First-principles data

compound & case & method & remark & oxygen-17 quadrupolar coupling C_Q [MHz] \\
\hline
amorphous Ga-Zn oxide (Ga:Zn = 1:1) & O atom (bonded to 1 Ga and 3 Zn; 2.81 Å from the defect) at an O vacancy with one H 4.0 Å away (charge -1; as H on metal; the missing O was bonded to 2 Ga and 2 Zn; the metals nearest to the vacant site are Ga at 1.3 Å, Zn at 1.8 Å, Zn at 2.1 Å, Zn at 3.2 Å and Zn at 3.4 Å) & LAK on r²SCAN geometries & such values missed their lab check; a learned potential made the glass; metals trap two of the electrons & 2.41 \\